Simulation summary

compound	system	functional	remark	surface stress along the 5.13 Å cell edge (tensile positive) [N/m]	surface stress σs perpendicular to the 5.13 Å cell vector (negative if compressive) [N/m]	absolute value of the shear surface stress τxy with x parallel to the 5.13 Å lattice vector [N/m]
unsupported (001) nanosheet comprising 6 cationic layers of m-ZrO2 (P21/c)	with 2 HF taken up on each face per 27 Å² cell	r2SCAN+rVV10	not checked against measurements	0.25	-1.51	1.01